First-principles data

compound  space group  case  method  remark  result
SiO2 on Si(001) under 1.5% biaxial tension  -  Si atom (bonded to 1 O at 1.68 Å and 3 Si at 2.33 to 2.40 Å; 2.0 Å into the Si from the interface) in a stack  HSE06 ΔSCF  atoms' shifts narrowly missed their lab check; one small model of the interface; the frozen core made Si's shifts 12% too large in test molecules  core-level shift (CLS) of Si 2p from its mean binding energy at interior sites of the silicon layer 0.73 eV
diamond cubic Si  Fd-3m  C on Si's site next to interstitial O, charge 0, atom: Si with 1 O at 1.61 Å, 1 C at 1.95 Å and 2 Si at 2.39 Å, 1.6 Å from the defect  PBEsol ΔSCF on r²SCAN geometries  such values missed their lab check; one k-point can split like atoms by about 0.3 eV; the frozen core may make Si's shifts 10 to 20% too large  ΔEB(Si 2p) relative to the perfect crystal 1.07 eV
SiO2 on the {0001} faces of 4H-SiC (structural model 2)  -  Si atom (bonded to 4 O at 1.59 to 1.63 Å; 5.5 Å into the amorphous SiO2 from the interface at the C face (000-1) of 4H-SiC) in a stack  PBEsol ΔSCF on HSE06 geometries  atoms' shifts narrowly missed their lab check; one small model of the interface; the frozen core made Si's shifts 12% too large in test molecules; includes this model's interface dipole  Si 2p CLS vs. mean BE inside 4H-SiC 2.56 eV; initial-state Si 2p CLS relative to the 4H-SiC interior mean 0.96 eV; Si 2p final-state shift vs. the mean BE inside the 4H-SiC 1.60 eV